Calculated properties

- gaseous phosphorus pentafluoride (PF5), F atom (bonded to P; F-P 1.58 Å; one of 2 alike), molecule in vacuo: HSE06 ΔSCF on r2SCAN+rVV10 geometries core-level F 1s binding energy (from the vacuum level, calibrated to one measured line) 694.14 eV, core-level F 1s binding-energy shift (relative to F bonded to H in gaseous HF) -0.17 eV
- bare Rh(111), F atom (bonded to S, and to Rh of the surface; one of 2 alike) of intact adsorbed SF4, coverage 1.01 per nm²: PBEsol ΔSCF on r2SCAN+rVV10 geometries (remark: its lab check passed, but had no case like this) core-level F 1s binding energy (from the Fermi level, calibrated to one measured line) 683.94 eV
- a-SiO2/a-InGaZnO4 stack, added F atom (bonded to 2 In at 2.10 to 2.17 Å with an angle of 175°; 1.3 Å into the amorphous InGaZnO4 from the interface) at an O vacancy with added 2 F (charge 0; 1.3 Å into the amorphous InGaZnO4 from the interface) in a stack: HSE06 ΔSCF (remark: atoms' shifts narrowly missed their lab check; one small model of the interface) core-level F 1s binding energy (from the valence band maximum of amorphous InGaZnO4, calibrated to one measured line) 682.35 eV
- bare (001) surface of monoclinic HfO2, F atom (in F5W; bonded to W; one of 2 alike) of reacted WF6 (split into F5OW (with O from the slab, on Hf) and F (on Hf)), surface coverage 0.95 nm⁻²: HSE06 ΔSCF on r2SCAN+rVV10 geometries (remark: its lab check passed, but had no case like this; the surface is metastable, as it has a lower form; other products may be lower; less sure, as electrons probably drifted into a level that the hole pulls down) core-level F 1s binding energy (from the vacuum level of the adsorbate-free surface, calibrated to one measured line) 692.38 eV
- (0001) surface of β-Si3N4 with NH2 and NH coverages of 6.0 and 6.0 nm⁻², F atom (in F5W; bonded to W; F-W 1.92 Å) of the adsorbed product of the step N-H* + WF6 → N-WF5* + HF, surface coverage 0.67 nm⁻²: HSE06 ΔSCF on r2SCAN+rVV10 geometries (remark: its lab check passed, but had no case like this; the product may have lower forms; less sure, as electrons probably drifted into a level that the hole pulls down) core-level F 1s binding energy (from the vacuum level of the adsorbate-free surface, calibrated to one measured line) 687.21 eV
- clean (0001)-oriented α-Al2O3 surface, F atom (in F4W; bonded to W, and to Al of the surface) of reacted WF6 (split into F4W (on Al and O) and 2 × F (on Al)), surface coverage 0.73 nm⁻²: PBEsol ΔSCF on r2SCAN+rVV10 geometries (remark: its lab check passed, but had no case like this; other products may be lower) core-level F 1s binding energy (from the vacuum level of the adsorbate-free surface, calibrated to one measured line) 691.35 eV
- Ir(111) (clean surface), F atom (bonded to Mo; F-Mo 1.86 Å) of intact adsorbed MoF6, surface coverage 0.98 nm⁻²: PBEsol ΔSCF on r2SCAN+rVV10 geometries (remark: its lab check passed, but had no case like this; partly dissociated, with a bond stretched by over 18%; a charge-transfer final state, so the main line may lie higher) core-level F 1s binding energy (from the Fermi level, calibrated to one measured line) 683.00 eV
- bare (100)-oriented silicon surface with asymmetric dimers in a primitive (2×2) pattern, F atom (in BF2; bonded to B; one of 2 alike) of reacted BF3 (split into BF2 (on Si) and F (on Si)), surface coverage 0.85 nm⁻²: HSE06 ΔSCF on r2SCAN+rVV10 geometries (remark: its lab check passed, but had no case like this; other products may be lower) core-level F 1s binding energy (from the vacuum level of the adsorbate-free surface, calibrated to one measured line) 691.85 eV
- gaseous tantalum pentafluoride (TaF5), F atom (bonded to Ta; F-Ta 1.88 Å; one of 2 alike), molecule in vacuo: HSE06 ΔSCF on r2SCAN+rVV10 geometries (remark: its lab check passed, but lacked some of these elements) core-level F 1s binding energy (from the vacuum level, calibrated to one measured line) 692.57 eV, core-level F 1s binding-energy shift (relative to F bonded to H in gaseous HF) -1.74 eV
- gaseous zirconium tetrafluoride (ZrF4), F atom (bonded to Zr; one of 4 alike), molecule in vacuo: PBEsol ΔSCF on r2SCAN+rVV10 geometries (remark: its lab check passed, but lacked some of these elements) core-level F 1s binding energy (from the vacuum level, calibrated to one measured line) 692.44 eV, core-level F 1s binding-energy shift (relative to F bonded to H in gaseous HF) -1.87 eV
- Cu(111) (clean surface), F atom (bonded to Mo; F-Mo 1.83 Å; one of 2 alike) of intact adsorbed MoF6, surface coverage 1.14 nm⁻²: RPBE ΔSCF on r2SCAN+rVV10 geometries (remark: its lab check passed, but had no case like this; a charge-transfer final state, so the main line may lie higher) core-level F 1s binding energy (from the Fermi level, calibrated to one measured line) 683.48 eV
- bare RuAl(110), F atom (bonded to Ti, and to Ru of the surface) of intact adsorbed TiF4, coverage 1.00 per nm²: RPBE ΔSCF on r2SCAN+rVV10 geometries (remark: its lab check passed, but had no case like this) core-level F 1s binding energy (from the Fermi level, calibrated to one measured line) 683.93 eV
- bare, unpassivated (100) TiN, F atom (bonded to B, and to Ti of the surface; one of 2 alike) of intact adsorbed BF3, surface coverage 0.86 nm⁻²: RPBE ΔSCF on r2SCAN+rVV10 geometries (remark: its lab check passed, but had no case like this) core-level F 1s binding energy (from the Fermi level, calibrated to one measured line) 686.81 eV
- W(110) (clean surface), F atom (bonded to Mo, and to W of the surface; one of 2 alike) of intact adsorbed MoF6, surface coverage 0.88 nm⁻²: r2SCAN ΔSCF on r2SCAN+rVV10 geometries (remark: its lab check passed, but had no case like this; partly dissociated, with a bond stretched by over 18%; at best metastable, as a reacted form is lower; may include a change of magnetic state) core-level F 1s binding energy (from the Fermi level, calibrated to one measured line) 684.16 eV
- bare, unpassivated amorphous InGaZnO4, F atom (bonded to C; F-C 1.34 Å; one of 3 alike) of intact adsorbed hexafluoroacetylacetone (enol), surface coverage 0.86 nm⁻²: HSE06 ΔSCF on r2SCAN+rVV10 geometries (remark: its lab check passed, but had no case like this; one small patch, and a learned potential made the glass; at best metastable, as a reacted form is lower; a bond of the surface opens) core-level F 1s binding energy (from the vacuum level of the adsorbate-free surface, calibrated to one measured line) 693.64 eV
- p(2×1)-O/Mo(110) (0.5 ML, threefold hollow), F atom (in F3S; bonded to S; F-S 1.63 Å) of reacted SF6 (split into F3S (on O) and 3 × F (on Mo)), surface coverage 0.89 nm⁻²: r2SCAN ΔSCF on r2SCAN+rVV10 geometries (remark: its lab check passed, but had no case like this; other products may be lower) core-level F 1s binding energy (from the Fermi level, calibrated to one measured line) 686.31 eV
- Si0.5Ge0.5(100)-(2×1):H with one H per dimer atom, F atom (bonded to Si of the surface; F-surface Si 1.65 Å) of reacted ClF3 (split into Cl (on Si) and 3 × F (on Si)), surface coverage 0.82 nm⁻²: PBEsol ΔSCF on r2SCAN+rVV10 geometries (remark: one random arrangement of the alloy; other products may be lower) core-level F 1s binding energy (from the vacuum level of the adsorbate-free surface, calibrated to one measured line) 690.22 eV
- bare NiSi(010), in the setting Pnma, whose b is the shortest axis, F atom (bonded to Si of the surface; one of 2 alike) of reacted F2 (split into 2 × F (on Si)), coverage 0.89 per nm²: r2SCAN ΔSCF on r2SCAN+rVV10 geometries (remark: its lab check passed, but had no case like this; the thin slab distorts; the surface is metastable, as it has a lower form; other products may be lower) core-level F 1s binding energy (from the Fermi level, calibrated to one measured line) 684.99 eV
- Ru(0001) (clean surface), F atom (bonded to S, and to Ru of the surface; one of 2 alike) of intact adsorbed SF4, surface coverage 0.99 nm⁻²: PBEsol ΔSCF on r2SCAN+rVV10 geometries (remark: its lab check passed, but had no case like this; at best metastable, as a reacted form is lower) core-level F 1s binding energy (from the Fermi level, calibrated to one measured line) 683.87 eV
- OH-terminated anatase TiO2(001) (4.7 terminal OH nm⁻²), F atom (bonded to 2 Ti of the surface) of reacted MoF6 (split into F5MoO (with O from the slab, on Ti) and F (on Ti)), surface coverage 0.78 nm⁻²: r2SCAN ΔSCF on r2SCAN+rVV10 geometries (remark: its lab check passed, but had no case like this; the real surface's full reconstruction is left out; other products may be lower) core-level F 1s binding energy (from the vacuum level of the adsorbate-free surface, calibrated to one measured line) 690.38 eV
- clean C54 TiSi2(001) surface, F atom (bonded to Si and Ti of the surface; one of 2 alike) of reacted octafluorocyclobutane (split into F (on Ti), C4F5 (on Ti) and 2 × F (on Si and Ti)), surface coverage 0.64 nm⁻²: PBEsol ΔSCF on r2SCAN+rVV10 geometries (remark: its lab check passed, but had no case like this; the thin slab distorts; the surface is metastable, as it has a lower form; other products may be lower) core-level F 1s binding energy (from the Fermi level, calibrated to one measured line) 685.19 eV
- dried amorphous SiO2, with strained, exposed Si and 1.4 free OH per nm², F atom (bonded to Hf, and to Si of the surface) of intact adsorbed HfF4, coverage 0.69 per nm²: HSE06 ΔSCF on r2SCAN+rVV10 geometries (remark: its lab check passed, but had no case like this; one small patch, and a learned potential made the glass; the surface is metastable, as it has a lower form; partly dissociated, with a bond stretched by over 18%; at best metastable, as a reacted form is lower) core-level F 1s binding energy (from the vacuum level of the adsorbate-free surface, calibrated to one measured line) 692.75 eV
- amorphous SiO2 between Ru(0001) electrodes with 1.1 more O per nm², added F atom (bonded to 1 Si at 1.61 Å and 1 Ru at 2.42 Å with an angle of 113°; 2.4 Å into the amorphous SiO2 from the electrode's outer plane) at F on O's site (2.4 Å into the amorphous SiO2 from the electrode's outer plane) in a stack: LAK ΔSCF on r2SCAN geometries (remark: atoms' shifts narrowly missed their lab check; one small model of the interface; the oxide's binding energies are probably too high) core-level F 1s binding energy (from the Fermi level, calibrated to one measured line) 686.54 eV
- AlN(10-10), with one F on each top Al and one H on each top N, surface F atom (bonded to Al; level with the surface's top heavy atom; one of 6 alike): PBEsol ΔSCF on r2SCAN+rVV10 geometries (remark: its lab check passed, but had no case like this) core-level F 1s binding energy (from the vacuum level, calibrated to one measured line) 691.18 eV
- gaseous tetrafluorooxotungsten (WOF4), F atom (bonded to W; one of 4 alike), molecule in vacuo: PBEsol ΔSCF on r2SCAN+rVV10 geometries (remark: its lab check passed, but lacked some of these elements) core-level F 1s binding energy (from the vacuum level, calibrated to one measured line) 693.13 eV, core-level F 1s binding-energy shift (relative to F bonded to H in gaseous HF) -1.18 eV
- a-HfO2/a-InGaZnO4 stack, added F atom (bonded to 1 Ga at 1.88 Å and 1 In at 2.27 Å with an angle of 128°; 2.6 Å into the amorphous InGaZnO4 from the interface) at an O vacancy with added F (charge +1; 2.6 Å into the amorphous InGaZnO4 from the interface) in a stack: r2SCAN ΔSCF on HSE06 geometries (remark: atoms' shifts narrowly missed their lab check; one small model of the interface; includes a wider rearrangement of the stack) core-level F 1s binding energy (from the valence band maximum of amorphous InGaZnO4, calibrated to one measured line) 683.97 eV
- bare, unpassivated (110) InP, F atom (bonded to P of the surface) of reacted F2 (split into F (on P) and F (on In)), surface coverage 0.68 nm⁻²: r2SCAN ΔSCF on r2SCAN+rVV10 geometries (remark: its lab check passed, but had no case like this; other products may be lower) core-level F 1s binding energy (from the vacuum level of the adsorbate-free surface, calibrated to one measured line) 690.81 eV
- bare (-111) surface of monoclinic ZrO2, F atom (in C5HF6O2; bonded to C; one of 6 alike) of reacted hexafluoroacetylacetone (enol) (split into C5HF6O2 (on Zr) and H (on O)), surface coverage 0.75 nm⁻²: r2SCAN ΔSCF on r2SCAN+rVV10 geometries (remark: its lab check passed, but had no case like this; other products may be lower) core-level F 1s binding energy (from the vacuum level of the adsorbate-free surface, calibrated to one measured line) 693.26 eV
- (001)Si/SiO2 structure (model no. 3), added F atom (bonded to 1 Si at 1.61 Å; 0.5 Å into the amorphous SiO2 from the interface) at a Si dangling bond (backed by three Si, a model of the Pb1 centre) with added F (charge 0; 0.2 Å into the Si from the interface) in a stack: HSE06 ΔSCF (remark: atoms' shifts narrowly missed their lab check; one small model of the interface) core-level F 1s binding energy (from the valence band maximum of Si, calibrated to one measured line) 684.79 eV
- bare NiAl(110), F atom (in F5W; bonded to W, and to Al of the surface; F-W 2.12 Å, F-surface Al 1.83 Å) of reacted WF6 (split into F5W (on Al and Ni) and F (on Al)), coverage 1.08 per nm²: RPBE ΔSCF on r2SCAN+rVV10 geometries (remark: its lab check passed, but had no case like this; other products may be lower) core-level F 1s binding energy (from the Fermi level, calibrated to one measured line) 684.95 eV